PBEsol+DMFT predicts that FeCo<sub>4</sub>Ni<sub>8</sub> (space group #12) has a largest screened d-shell local moment in the paramagnetic phase of 2.213 μ_B and a maximum equal-time d-shell moment of 2.568 μ_B.
DD-PBE0 predicts that monoclinic NaHO (space group P21/m) has a theoretical E<sub>g</sub> (direct) of 7.534 eV.
BEEF-vdW predicts that CdPb<sub>4</sub>Se<sub>3</sub>Te<sub>2</sub> (space group #8) has a theoretical E<sub>g</sub> (direct) of 0.978 eV.
EV93 predicts that Rb<sub>2</sub>Na<sub>3</sub>Br<sub>5</sub> (space group #12) has a m<sub>e</sub>* of 0.39 mₑ.
hybrid DFT (HSE06) predicts that SBN50 (space group #10) has a theoretical E<sub>g</sub> (direct) of 4.594 eV. When Ba0.5Sr0.5Nb2O6 (alloy, P4bm) is measured, the smallest direct gap is 4.4 eV (photoelectrolysis quantum efficiency).
PET-MAD-S 1.6 (machine-learned potential) gives Sc<sub>3</sub>BP<sub>4</sub> (space group #160) a cell volume per atom of 22.2 Å³ per atom.
BLYP predicts that CoNi<sub>2</sub>Zn (space group #99) has a net spin moment of 0.53 μB/atom.
DFT (r2SCAN) predicts that CdZn<sub>2</sub>Se<sub>2</sub>Te (space group #156) (constrained to the MgZn<sub>2</sub>Se<sub>2</sub>Te lattice) has a m<sub>e</sub>* of 0.11 mₑ.